Calculated properties

compound, symmetry, functional, remark, enthalpy of mixing ΔH_mix from the C2/c end members AlInF₄ and YInF₄ [meV per atom]
YAlIn2F8, P-1, r2SCAN, doubtful: the cell and its end members may not have kept one structure, -4.516